{"formula": "Cr2Te3", "sg": "P-31c, no. 163", "experimental value": "ordered moment = 2.1 μB (for Cr, neutron diffraction)", "xc": "DFT (r2SCAN)", "N(E) within ~0.4 eV of E_F [states/eV per atom]": 0.244, "electron spin polarization in an energy window around E_F [%]": 72.92, "largest single-site spin moment (m_max) [μ_B]": 3.360}
{"formula": "HfSSe", "sg": "P3m1, no. 156", "case": "under uniaxial strain of -1.5% in the [1-100] direction", "xc": "rev-vdW-DF2", "frequency of the lowest Γ-point optical mode (negative values denote imaginary frequencies) [cm-1]": 97.59}